{"compound": "BaYb2NiO5", "space_group": "Immm", "system": "(100) surface, 3.7 Å film", "method": "r2SCAN", "remark": "doubtful: the cell isn't fully relaxed", "mean density of states in a window of roughly ±0.2 eV centred on E_F [states/eV per atom]": 1.035, "spin polarization near E_F [%]": -91.87, "highest spin moment of any atom [Bohr magnetons]": 1.598}
{"compound": "tetragonal NbO6Ta2 (100)", "space_group": "No. 136", "system": "slab thickness = 9.9 Å", "method": "HSE06", "calculated electronic band gap [eV]": 0.88}
{"compound": "tetragonal Sn2Ta (101)", "space_group": "No. 140", "system": "slab thickness = 4.3 Å", "method": "MS-PBEl", "remark": "doubtful: the cells may differ in a second way, such as a distortion that only some of them made, so their differences needn't come from the stated change", "mean density of states in a window of roughly ±0.2 eV centred on E_F [states/eV per atom]": 0.766}
{"compound": "Ni3Fe", "space_group": "P4/nmm", "system": "(100) surface, 7.3 Å film", "method": "r2SCAN+rVV10", "total magnetic moment per atom [μB/atom]": 1.29}
{"compound": "trigonal Ga3Ge2RuSc3", "space_group": "No. 157", "method": "HSE06", "mean density of states in a window of roughly ±0.4 eV centred on E_F [states/eV per atom]": 0.183}
{"compound": "orthorhombic In2ScTe4", "space_group": "No. 74", "method": "BEEF-vdW", "mean density of states in a window of roughly ±0.4 eV centred on E_F [states/eV per atom]": 0.420}
{"compound": "monoclinic B8Co7Ni", "space_group": "No. 6", "system": "neutral vacant B site (site 3 of 8), simulation box of 32 atoms", "method": "r2SCAN", "remark": "doubtful: the average over energy may be far from the value at the Fermi level itself, and can even change the other way", "mean density of states in a window of roughly ±0.4 eV centred on E_F [states/eV per atom]": 0.536}
{"compound": "hexagonal C4HfSiTi6", "space_group": "No. 187", "system": "neutral vacant Ti site (site 3 of 3), 48-atom cell, chemical potentials of the pure elements", "method": "r2SCAN", "energy of formation [eV]": 7.54}
{"compound": "tetragonal FeInTi2 (110)", "space_group": "No. 123", "system": "slab thickness = 4.1 Å", "method": "LDA", "work function φ [eV]": 4.46}
{"compound": "tetragonal Ir2V5Zr", "space_group": "No. 115", "method": "r2SCAN", "mass per unit volume [g cm⁻³]": 10.44, "average nearest-neighbour interatomic distance [Å]": 2.477, "unit-cell edge length a [Å]": 4.868, "lattice parameter c [Å]": 4.902, "mean nearest-neighbour (NN) distance of vanadium for a coordination number of 14 [Å]": 2.832}
{"compound": "monoclinic Ba2Cd2Cu2S5", "space_group": "No. 12", "system": "Ag substituting for Cu, sublattice concentration 1/6", "method": "r2SCAN", "unit-cell edge length a [Å]": 14.65, "lattice constant b [Å]": 4.137, "lattice parameter c [Å]": 9.278, "⟨d⟩ from the doped site to its 3 NNs [Å]": 2.537, "volumetric strain based on volume per atom [%]": 0.900}
{"compound": "Ag2BiO3", "space_group": "Pc", "method": "PBEsol", "bulk elastic modulus [GPa]": 109}
{"compound": "monoclinic CoO4V (100)", "space_group": "No. 12", "system": "slab thickness = 11.0 Å", "method": "BEEF-vdW", "calculated direct gap E_g,dir [eV]": 0.516}
{"compound": "orthorhombic Cu2O3Sr", "space_group": "No. 65", "system": "C substituting for O (6-fold site), 5.56% C-doped", "method": "r2SCAN", "mean density of states in a window of roughly ±0.4 eV centred on E_F [states/eV per atom]": 0.380}
{"compound": "tetragonal MnS4Y2", "space_group": "No. 141", "system": "La substituting for Y, sublattice concentration 1/8", "method": "PBEsol+DMFT", "max. long-lived d moment (PM state) [Bohr magnetons]": 4.791, "maximum instantaneous local moment of a d shell [Bohr magnetons]": 4.813}
{"compound": "hexagonal PdTe (11-20)", "system": "slab thickness = 12.5 Å", "method": "vdW-DF3-opt1", "work function φ [eV]": 4.90}
{"compound": "tetragonal Hf4PSi", "space_group": "No. 124", "system": "vanadium substituting for Hf, sublattice concentration 1/16", "method": "r2SCAN+D3(BJ)-ATM+SOC", "remark": "doubtful: it includes the strain energy of another functional's geometry", "substitutional energy [eV]": 1.21}
{"compound": "monoclinic FeO4Ta", "space_group": "No. 12", "method": "WC", "remark": "doubtful: it includes the strain energy of another functional's geometry", "E_f [eV per atom]": -2.14}
{"compound": "orthorhombic Ag2Ga2SeTe3", "space_group": "No. 42", "method": "AM05", "mean density of states in a window of roughly ±0.4 eV centred on E_F [states/eV per atom]": 0.138, "alloy formation enthalpy from the P-4m2 parent compounds AgGaTe2 and AgGaSe2 [meV/atom]": 7.404}
{"compound": "hexagonal GaNiV", "space_group": "No. 187", "system": "Al substituting for Ga, sublattice concentration 1/12", "method": "PBEsol", "unit-cell edge length a [Å]": 4.063, "lattice parameter c [Å]": 2.610, "⟨d⟩ from the doped site to its 11 NNs [Å]": 2.585, "volumetric strain based on volume per atom [%]": 0.083}
{"compound": "Sr2AlBiO6", "space_group": "I4/m", "system": "(100) surface, 8.3 Å film", "method": "HISS", "calculated electronic band gap [eV]": 2.32}
{"compound": "trigonal S6Ti2W", "space_group": "No. 162", "method": "PET-OMat-S (machine-learned potential)", "average volume per atom [Å³ per atom]": 18.7}
{"compound": "rhombohedral Co2Ni2Pd", "space_group": "No. 166", "method": "PET-OMat-S (machine-learned potential)", "elastic constant C44 [GPa]": 69.85, "Poisson's ratio (Voigt–Reuss–Hill average)": 0.303, "polycrystalline longitudinal sound velocity [km/s]": 5.666, "transverse wave speed c_T in a polycrystalline solid [km/s]": 3.011, "θ_D from elastic constants [K]": 439.2}
{"compound": "Mn3Te8V", "system": "neutral vanadium antisite on the Mn site in a sheet, simulation box of 36 atoms", "method": "HSE06", "remark": "doubtful: the moment doesn't fit the electron count, so bands are partly filled on this k-mesh", "calculated energy of the lowest unoccupied state relative to the highest occupied state [eV]": 0.000, "total spin magnetic moment of the cell [Bohr magnetons]": 30.94, "highest spin moment of any atom [Bohr magnetons]": 3.954}
{"compound": "Ru4FeIr4", "space_group": "I4/mmm", "method": "PBEsol", "mean density of states in a window of roughly ±0.2 eV centred on E_F [states/eV per atom]": 0.934, "spin polarization near E_F [%]": -10.54, "Voigt–Reuss–Hill shear modulus [GPa]": 218.8, "isotropic Young's modulus in the Voigt–Reuss–Hill (VRH) scheme [GPa]": 539.4, "elastic constant C11 [GPa]": 669.7, "elastic constant C12 [GPa]": 125.0}
{"compound": "orthorhombic C6Hf2Ta6V", "space_group": "No. 71", "method": "PBEsol", "mean density of states in a window of roughly ±0.4 eV centred on E_F [states/eV per atom]": 0.404, "spin polarization near E_F [%]": -2.37, "highest spin moment of any atom [Bohr magnetons]": 0.438, "alloy formation enthalpy from the Immm parent compounds HfTa2C2 and VTa2C2 [meV/atom]": 38.01}
{"compound": "PuRu", "space_group": "Pm-3m", "system": "(110) surface, 7.0 Å film", "method": "PBEsol+SOC", "remark": "doubtful", "surface formation energy [J m-2]": 1.41}
{"compound": "CdCoOS", "system": "(100) film, about 11 Å thick (on the ordered crystal's own axes), with Zn for the outermost Cd", "method": "HSE06", "remark": "doubtful: the cells may differ in a second way, such as a distortion that only some of them made, so their differences needn't come from the stated change", "calculated electronic band gap [eV]": 1.04}
{"compound": "tetragonal Ni6SeSnTe (100)", "space_group": "No. 107", "system": "slab thickness = 5.6 Å", "method": "LDA", "remark": "doubtful: it includes the strain energy of another functional's geometry", "surface formation energy [J m-2]": 1.19}
{"compound": "monoclinic MgO3Zn2", "space_group": "No. 6", "system": "Hg substituting for Zn (site 4 of 4), sublattice concentration 1/16", "method": "r2SCAN", "substitutional energy [eV]": 3.05}
{"compound": "monoclinic Ca2Cu3O6Sr", "space_group": "No. 12", "method": "PBEsol", "average volume per atom [Å³ per atom]": 12.0}
{"compound": "tetragonal Co5Rh4", "space_group": "No. 139", "method": "MS1", "mean density of states in a window of roughly ±0.4 eV centred on E_F [states/eV per atom]": 1.017, "spin polarization near E_F [%]": -17.18, "highest spin moment of any atom [Bohr magnetons]": 1.985}